When rhombohedral bismuth telluride is calculated with r2SCAN+rVV10, the energy per unit area required to peel a layer from the bulk is 19.1 meV/Å^2 and the exfoliation energy E_exf (dispersion term omitted) is 4.96 meV/Å^2. We ran r2SCAN on TlMnTeO6 (P312, no. 149) and found that its calculated energy band gap is 0.0 eV. When a (100)-oriented Fe8(AsO4)(PO4)7 surface (P1, no. 1) is calculated with r2SCAN+U, the γ_surf is 0.6 J m⁻². We ran r2SCANh on TiBe16Ge15As32 (P-4, no. 81) and found that its formation enthalpy is -0.3 eV atom⁻¹. When Co3Ir (Pm-3m) is calculated with r2SCAN, the modulus of rigidity (G) is 107 GPa and the E-modulus is 278 GPa. When pyroxene-type BiGaO3 is calculated with G₀W₀@r2SCAN, the calculated electronic energy gap Eg in the G0W0 approximation is 3.48 eV. When a neutral Te vacancy in Ag2CdGeTe3Se (Cm) is calculated with r2SCAN+rVV10, the total magnetic moment difference (cell with one vacancy minus perfect cell) is 0.00 μ_B. When a neutral vacant N site in LuZrCN (P4/mmm, no. 123) is calculated with r2SCAN, the total magnetic moment difference (cell with one vacancy minus perfect cell) is 0.00 μ_B.